First-principles data

- LaCuZnAs2 [P3m1]: r²SCAN ε(0) 27
- LiCdBO3 [P-6]: r²SCAN ε(0) 7
- KPuP2S7 [P21/c]: r²SCAN and PBEsol+U ε(0) 9
- double perovskite Sr2YBiO6: r²SCAN ε(0) 18
- gamma-CaP2O6: r²SCAN ε(0) 6
- CdAl4Sb4S [R3m]: r²SCAN and r²SCAN+rVV10 ε(0) 11
- Ca2Ru7O18 [P-1]: PBEsol+U ε(0) 31
- Ca3Se2S [Immm]: r²SCAN and r²SCAN+rVV10 ε(0) 11
- ZnIn2Se2S2 [P1]: r²SCAN and r²SCAN+rVV10 ε(0) 10
- LiGa(NH2)4 [P21]: r²SCAN and r²SCAN+rVV10 ε(0) 4
- Sr2Bi2O2Te3 [C2/m]: r²SCAN and r²SCAN+rVV10 ε(0) 39
- LaAgMo2O8 [I-4]: r²SCAN ε(0) 13